DFT results

Crystal & Space group & Case & Functional & Remark & Result \\
\hline
gas-phase dissociative ionization e⁻ + Ru(acac)(CO)2 → Ru(CO)2⁺ + acac + 2 e⁻ & - & acac: acetylacetonato & ωB97M-V//ωB97X-D3(BJ) & not checked against measurements & thermochemical threshold E$_{th}$(0 K) 11.61 eV \\
gaseous Ga(NHMe)3 & - & name: tris(methylamido)gallium & PBE0-D3(BJ)//ωB97X-D3(BJ) & not checked against measurements & adiabatic IE 7.68 eV \\
the reaction CH3C(CH2)N* → CH3C(CH)N* + H* on Co/Si-terminated CoSi(100) & - & - & optB88-vdW//rev-vdW-DF2 & not checked against measurements & reaction energy with each species adsorbed separately 0.16 eV \\
Pca2_1 Hf$_{0.5}$Zr$_{0.5}$O$_2$ (001) slab in vacuum (8 cation layers) & - & bulk polarization along c, layer-by-layer Hf/Zr ordering, no adsorbates, face labels follow the as-cut polarization & r2SCAN+rVV10 & not checked against measurements; the film left that phase as it relaxed, and what it became depends on the search & average cation Bader charge in cation layer 7 (counted from the positive polar surface) 2.65 e; average cation Bader charge in cation layer 8 (counted from the positive polar surface) 2.59 e \\
a-InZnO (In:Zn = 1:3) & - & Zn atom (neighbours O at 1.91, 2.00, 2.07 and 2.41 Å; H at 1.65 Å; nearest metal Zn at 2.86 Å; 1.65 Å from the defect) at an O vacancy holding one H (charge -1; as H on metal; the missing O was bonded to 4 Zn; nearest metals Zn at 1.3 Å, Zn at 1.7 Å, Zn at 1.7 Å, Zn at 2.8 Å and In at 3.3 Å) & r2SCAN ΔSCF & not checked against measurements; a learned potential made the glass; it may ionize in a larger cell; metals trap two of the electrons, and in HSE06 such forms are almost never as stable as charge +1; includes a lasting rearrangement of the glass; without the cell's charged background, about 0.2 eV higher per unit of positive charge & ΔBE(Zn 2p) relative to the Zn mean in the defect-free film -0.25 eV \\
cubic copper (Cu) & Fm$\bar{3}$m & step running along the [011] direction on the (100) facet, unreconstructed monatomic step, vicinal (5 $\bar{1}$ 1) surface, terrace width 6.3 Å, Cu atom with coordination number 7 (cutoff 3.03 Å) & PBEsol & - & outward displacement from the bulk position normal to the vicinal surface -0.12 Å; average bond length change relative to bulk -1.8 %; occupied d-band center relative to the Fermi level -2.40 eV \\
CH$_3$CH(CH$_3$)CH$_3$* → CH$_3$C(CH$_3$)CH$_3$* + H* on Hf/N-terminated HfN(100) & - & - & harmonic transition-state theory on rev-vdW-DF2 & this method missed its lab check on barriers; the program warned about an electronic state & 200 °C forward rate constant, log10(k/s⁻¹) -1.8; 300 °C forward rate constant, log10(k/s⁻¹) 0.7; 400 °C forward rate constant, log10(k/s⁻¹) 2.4; log10 of the reverse rate coefficient in s⁻¹ per surface site at 300 °C, for unit coverages of the reacting species -1.3; log10 of the reaction probability per incident gas molecule at 300 °C -11.5 \\
clean C54-TiSi$_2$(001) & - & reaction HfI4 → HfI3* + I*, 1.57 nm² of surface per supercell & r2SCAN+rVV10 & this method missed its lab check on barriers; other bonds change too; the saddle may be that of another motion; the slab has a lower form & surface reaction barrier starting from the adsorbed state 0.57 eV; TS energy relative to separated reactants -4.28 eV \\
a-InGaZnO (In:Ga:Zn = 2:2:1) & - & In atom (neighbours O at 2.10, 2.14, 2.15, 2.20, 2.20 and 2.62 Å; nearest metal Zn at 3.20 Å; 4.19 Å from the defect) at interstitial H (charge 0; as H on metal; nearest metals In at 2.3 Å, Ga at 2.3 Å, In at 2.4 Å, Ga at 2.4 Å and Ga at 2.9 Å) & r2SCAN & a learned potential made the glass; this method's Ga and In couplings were 30 to 70% too small in two measured radicals; the isotropic part lacks core polarization; this form is never the stable one in HSE06 & isotropic hyperfine constant A$_{iso}$ of ¹¹⁵In 72.6 MHz; smallest-magnitude eigenvalue of the In-115 hyperfine matrix 66.2 MHz; intermediate-magnitude principal value of the ¹¹⁵In hyperfine tensor 67.1 MHz; A$_{max}$(¹¹⁵In) (hyperfine principal value of largest magnitude) 84.4 MHz \\
SiMe3(NEt2) adsorbed on hydroxylated anatase TiO2(001), with 4.7 terminal OH per nm² & - & molecular adsorbate, areal density 0.78 nm⁻² & r2SCAN+rVV10 & the real surface's reconstruction is left out; at best metastable, as a reacted form is lower in r2SCAN+rVV10 & shortest adsorbate-surface N(ads)···Ti(surf) contact (non-bonded) 3.04 Å; largest change in Si-N bond length on adsorption 0.051 Å; largest change in C-N bond length on adsorption 0.021 Å \\
interstitial C at the Σ5 (310)[001] symmetric tilt grain boundary in θ-CuAl2 & - & one segregated atom for every 0.91 nm² of boundary & PBEsol & not checked against measurements & Rice-Wang change in cleavage work per impurity atom (negative when embrittling), impurity left in place on cleavage -0.39 eV \\
gaseous 1,2,4-triazole & - & C atom (bonded to H and 2 N; C-N 1.32 to 1.36 Å), single molecule in vacuum & HSE06 ΔSCF on r2SCAN+rVV10 geometries & - & vacuum-referenced C 1s core-level binding energy calibrated against one experimental peak 292.21 eV; C 1s chemical shift referenced to the carbon atom bonded to 4 H in the free CH$_4$ molecule 1.37 eV \\
a-SiCN:H (39 at.% H, Si$_{36}$N$_{22}$C$_{28}$H$_{54}$) & - & reaction Si-C + H2 → Si-H + H-C of one molecule with one Si-C bond, attack at Si with 2 N and 2 C nearest neighbors, breaking a typical 1.92 Å bond to C, which has 4 Si neighbors and bond angles of 98°, 106° and 108° with that bond & r2SCAN+rVV10 & not checked against measurements; the glass is a bond-switching model & relative energy ΔE of the reactant complex (free gas + empty glass = 0) -0.11 eV \\
single chromium adatom on suspended monolayer WS$_2$ (1H polytype) without defects & - & - & r2SCAN+rVV10 & this method missed its lab check & adsorption energy at the most stable site, relative to the isolated atom (positive = bound) 1.04 eV; E$_{TS}$ − E$_{free}$ atom for penetration through the sheet 2.60 eV; most favourable site energy per Cr atom relative to bulk Cr 2.71 eV; energy of the penetration transition state referenced to bulk Cr 6.35 eV \\
Mg/Ti co-doped rocksalt GaN with 25% Mg and 25% Ti on the cation sites & - & fully relaxed, single Ga$_{24}$Mg$_{12}$Ti$_{12}$N$_{48}$ SQS & HSE06 on r2SCAN+rVV10 geometries & not checked against measurements & valence-band maximum relative to that of the wurtzite phase, aligned at the anions 0.00 eV; ΔE$_c$ relative to wurtzite (anion-aligned) -0.44 eV \\
the reaction cyclo[CCHCHCHCHCH]* → cyclo[CCCHCHCHCH]* + H* on Si-terminated Mo3Si(110) & - & - & harmonic transition-state theory on r2SCAN+rVV10//rev-vdW-DF2 & the same calculation in rev-vdW-DF2 missed its lab check on barriers & 200 °C forward rate constant, log10(k/s⁻¹) 5.7; 300 °C forward rate constant, log10(k/s⁻¹) 7.1; 400 °C forward rate constant, log10(k/s⁻¹) 8.0; log10 of the reverse rate coefficient in s⁻¹ per surface site at 300 °C, for unit coverages of the reacting species 9.5 \\